{"compound": "rock-salt magnesium oxide", "system": "pair made of Sc substituting for Mg and B substituting for Mg, charge +1, spin 1/2, about Cs symmetry, nucleus: Mg with 6 O at 2.04 to 2.12 Å and 1 B at 2.53 Å, 2.53 Å from the atom with the most spin", "method": "r2SCAN on HSE06 geometries", "quadrupole coupling eQVzz/h of ²⁵Mg [MHz]": -1.47, "net spin on the atom (in its Voronoi cell) [electrons]": 0.006}